Simulation summary

crystal; space group; case; theory; remark; Fermi-surface average of vF [10⁵ m/s]
ScRhAu2; No. 123; -; TPSS; doubtful; 4.339
MoGeO2; No. 166; uniaxial strain ∥ [11-20]: -1%; rMS-RPBEl; -; 6.307
LaTi3; No. 187; -; vdW-DF2; doubtful; 1.854
AgAl3; No. 47; -; HSE06; doubtful; 11.96
PtRh; No. 59; -; HISS; doubtful; 4.315
ScAgZnAl; No. 216; -; r²SCAN+rVV10; -; 8.535
Pt3Au; No. 65; -; LDA; doubtful; 3.812
Ni2GeSb; No. 187; -; r²SCAN+rVV10; -; 6.605